Q: What does r2SCAN ΔSCF on r2SCAN+rVV10 geometries give for an In atom (in C2H6In; bonded to 2 C, and to 2 F of the surface) of reacted InMe3 (split into C2H6In (on Al and F) and CH3 (on Al)) on AlN (0001) face with adsorbed fluorine (F/top-layer Al atomic ratio = 0.75) (at a coverage of 1.00/nm²) (remark: not checked against measurements; the slab has an unscreened polarization field; other products may be lower)?
A: The core-level shift (CLS) of In 3d5/2 relative to indium coordinated by 3 C in a free trimethylindium molecule is 1.35 eV, the initial-state core-level binding-energy shift of In 3d5/2 relative to In bonded to 3 C in TMI gas is 2.24 eV and the final-state term of the In 3d5/2 CLS (total minus initial-state part) relative to In bonded to 3 C in gaseous InMe3 is -0.89 eV.

Q: What does r2SCAN ΔSCF on r2SCAN+rVV10 geometries give for a surface In atom (bonded to 5 O; 1.5 Å below the adsorbate-free surface's top heavy atom) beside the adsorbed product of the step O-H* + GaEt3 → O-GaEt2* + C2H6 on bixbyite-phase In2O3(111) after hydroxylation, with 3.4 OH/nm² in bridging positions (at a coverage of 0.56/nm²) (remark: its lab check passed, but had no case like this; the product may have lower forms)?
A: The ΔBE(In 3d5/2) vs. the substrate peak is 0.50 eV, the In 3d5/2 XPS shift due to initial-state effects, measured from the substrate's own peak is 0.46 eV and the core-hole screening contribution to the In 3d5/2 BE shift relative to the substrate signal is 0.04 eV.

Q: What does RPBE ΔSCF on r2SCAN+rVV10 geometries give for an In atom (bonded to 3 C, and to 3 Cu of the surface) of intact adsorbed InCp on bare Cu(111) surface (at a coverage of 1.14/nm²) (remark: not checked against measurements)?
A: The core-level In 3d5/2 binding-energy shift (relative to In bonded to 5 C in gaseous InCp, after adding the adsorbate-free surface's work function) is -1.62 eV.

Task: estimate the r2SCAN ΔSCF on r2SCAN+rVV10 geometries result for a surface In atom (bonded to 3 As, and to N of the adsorbate; 0.2 Å below the adsorbate-free surface's top heavy atom) beside the adsorbed product of the step SiMe3(NMe2) → SiMe3* + NMe2* on bare InAs(110) (coverage 0.64 per nm²) (remark: its lab check passed, but had no case like this; the product may have lower forms).
Answer: ΔBE(In 3d5/2) vs. the substrate peak -0.37 eV, In 3d5/2 XPS shift due to initial-state effects, measured from the substrate's own peak -0.62 eV and core-hole screening contribution to the In 3d5/2 BE shift relative to the substrate signal 0.25 eV

Q: What does PBEsol ΔSCF on r2SCAN+rVV10 geometries give for an In atom (in C2H6In; bonded to 2 C, and to P and In of the surface) of reacted InMe3 (split into C2H6In (on In and P) and CH3 (on P)) on bare InP(110) surface (at a coverage of 0.68/nm²) (remark: not checked against measurements; other products may be lower)?
A: The core-level shift (CLS) of In 3d5/2 relative to indium coordinated by 3 C in a free trimethylindium molecule is -2.02 eV.

Q: What does PBEsol ΔSCF on r2SCAN+rVV10 geometries give for an In atom (bonded to 3 Co of the surface) of reacted InCl3 (split into In (on Co) and 3 × Cl (on Co)) on bare Co(0001) (coverage 1.19 per nm²) (remark: not checked against measurements; other products may be lower)?
A: The shift in In 3d5/2 core ionisation energy (binding energy plus adsorbate-free surface work function) relative to indium attached to 3 Cl in InCl3 gas is -4.16 eV.

Q: What does HSE06 ΔSCF on r2SCAN+rVV10 geometries give for an In atom (bonded to 3 N, and to O of the surface) of intact adsorbed In(NMe2)3 on (0001)-oriented α-Al2O3 with its surface hydroxylated to 15.3 bridging OH per nm² (at a coverage of 0.73/nm²) (remark: not checked against measurements)?
A: The core-level In 3d5/2 binding-energy shift (relative to In bonded to 3 N in gaseous In(NMe2)3) is -1.06 eV.